First-principles data

PBEsol+DMFT predicts that YCoAl2 (Cmcm) has a long-time d-shell moment in the paramagnet (maximum over sites) of 0.130 μ_B, a maximum instantaneous local moment of a d shell of 1.368 μ_B and a quasiparticle mass renormalisation of 1.156.
PBEsol+DMFT predicts that Mn5Si (Cmmm) (at 4 GPa) has a long-time d-shell moment in the paramagnet (maximum over sites) of 2.299 μ_B and a maximum instantaneous local moment of a d shell of 2.776 μ_B.
PBEsol+DMFT gives tetragonal IrNi2InB (iridium nickel indium boride) (P4/mmm) a long-time d-shell moment in the paramagnet (maximum over sites) of 0.087 μ_B, a maximum instantaneous local moment of a d shell of 0.998 μ_B and a quasiparticle mass renormalisation of 1.229.
PBEsol+DMFT predicts that cubic Ti3In intermetallic (Pm-3n) has a long-time d-shell moment in the paramagnet (maximum over sites) of 0.254 μ_B, a maximum instantaneous local moment of a d shell of 1.681 μ_B and a quasiparticle mass renormalisation of 1.294.